DFT results

[HSE06] wurtzite gallium mononitride, In-vacancy pair (In_Ga–V_N), charge 0, spin 1/2, about Cs symmetry, nucleus: Ga with 3 N at 1.93 to 1.97 Å, 3.32 Å from the atom with the most spin, mean of 2 alike (remark: the isotropic part lacks core polarization): gallium-69 contact hyperfine constant = 569 MHz, ⁶⁹Ga anisotropic hyperfine parameter b (A∥ = a + 2b) = 26.3 MHz